Calculations on rubidium manganese fluoride (RbMn2F8) [No. 10] with r2SCAN+U yield a site magnetic moment (max.) of 3.17 Bohr magnetons, a saturation magnetic polarisation Js of 0.45 T and an energy of the lowest non-ferromagnetic order relative to the ferromagnetic state of 0.0 meV per magnetic atom.
Calculations on sodium magnesium thorium oxide (Na2MgThO4) [No. 10] with DFT-r2SCAN yield a formation energy from the elements of -2.8 eV atom⁻¹.